According to LDA, an Al3 Ga2 In1 P6(100) slab in C2 (11.7 Å film) has an ionization potential of 5.72 eV.
According to r2SCAN, the point defect Se_I (next to 2 Ca and 1 Sr) in a sheet of Ca1 I6 Sr2 (1 in 18) has an ionization potential of 6.65 eV.
At the r2SCAN level, the point defect Lu_Y in Cu4 Y1 in I4/mmm (25% Lu) shows a lattice parameter along the a axis of 5.807 angstrom, a lattice parameter c of 4.469 angstrom, an avg. dopant–NN distance (16 neighbors) of 2.960 angstrom and a relative change in mean atomic volume of -0.975 %.
According to r2SCAN, Na substituting for Pt (site 1 of 2) in D024 TiPt3 in P63/mmc (2.78% Na) (remark: doubtful: the average over energy may be far from the value at the Fermi level itself, and can even change the other way) has a near-Fermi-level density of states (DOS, window half-width ≈ 0.4 eV) of 0.498 states/eV per atom.
At the rMS-RPBEl level, the point defect Si_In (14-fold site) in Ca4 In3 Mg1 in R-3m (1 in 12) shows a near-Fermi-level density of states (DOS, window half-width ≈ 0.4 eV) of 0.459 states/eV per atom.
At the r2SCAN level, an As2 Cs3 Na2 Rb1(11-20) slab in P3m1 (10.8 Å film) shows a mean nearest-neighbor separation of 3.227 angstrom, a film thickness measured between the outermost atomic centers of 9.519 angstrom and a shortest interatomic contact of 2.826 angstrom.
At the HSE06 level, an Ag2 In3(110) slab in C2/m (9.0 Å film) (remark: doubtful) shows a near-Fermi-level density of states (DOS, window half-width ≈ 0.2 eV) of 0.284 states/eV per atom.
At the PBEsol level, As1 Cu1 Se1 in Pnma shows a near-Fermi-level density of states (DOS, window half-width ≈ 0.4 eV) of 0.166 states/eV per atom.